Simulation summary

According to r2SCAN, FeB-type titanium monosilicide (Pnma, orthorhombic) (-3% [100] uniaxial strain) has a DOS within ~0.2 eV of E_F of 0.258 states/eV per atom.
At the r2SCAN level, LaFeAl2O6 (I-42m) (remark: not the ground state) shows an E_f of -2.85 eV/atom.
According to PET-OMat-S (machine-learned potential), LiMo3Te6 (P-3m1) (remark: doubtful: it includes the strain energy of another functional's geometry) has an E_f of -0.14 eV/atom.
According to PBEsol, In₃Cu₅O₄ (C2, monoclinic) has a Hill shear modulus of 6.34 GPa, a Hill-averaged Young's modulus of 17.85 GPa, a Poisson's ratio (Hill) of 0.408, a longitudinal sound speed in the polycrystalline material of 2.558 km/s, a shear sound speed (polycrystalline) of 1.009 km/s and a Θ_D (elastic) of 134.7 K.
At the CHGNet 0.3.0 (machine-learned potential) level, K₃Cl₂Br (P3̄m1, trigonal) (+2% biaxial strain parallel to (0001), zero out-of-plane strain) shows a lowest ω_opt(Γ) (< 0 if imaginary) of 44.99 1/cm.
At the PBE+D3(BJ) level, ordered W₀.₇₅Mo₀.₂₅S₂ (Imm2, orthorhombic) (+2% [100] uniaxial strain) shows a direction-averaged hole mass m_h (harmonic mean) of 0.630 mₑ, a strain energy of 4.683 meV atom⁻¹ and a σ (uniaxial, tension positive) of 4.340 GPa.
At the r2SCAN level, SnSi3Ge4 (P-43m) shows a calculated E_g of 0.51 eV.
At the LDA level, CaCu5-type YCu5 (P6/mmm) (-0.5% biaxial strain in the (0001) plane) (remark: doubtful: the average over energy may be far from the value at the Fermi level itself, and can even change the other way) shows a DOS within ~0.2 eV of E_F of 0.540 states/eV per atom.
According to PBE, NaCl-type cadmium sulphide has an E_f of -0.52 eV/atom. Measurements on CdS (ZnS type) find a formation enthalpy of -162 kJ/mol.
According to PET-OMat-S (machine-learned potential), Fe₉Ga₂Ge (I4/mmm, tetragonal) has a B_0 of 113 GPa.
According to WC, wurtzite cadmium telluride (P6₃mc, hexagonal) (-0.8% equibiaxial strain in (0001)) has a lowest ω_opt(Γ) (< 0 if imaginary) of 24.84 1/cm.
According to PBE, ordered Si₀.₅Ge₀.₂₅Sn₀.₂₅ (Pm, monoclinic) (+1.5% equibiaxial strain in (010)) has a cell length a of 7.239 Å, a b-axis length of 4.093 Å, a lattice constant c of 7.274 Å, a D_calc of 4.039 g/cm^3, a mean nearest-neighbor separation of 2.472 Å and a shortest Si–X distance (X in the first shell) of 2.395 Å.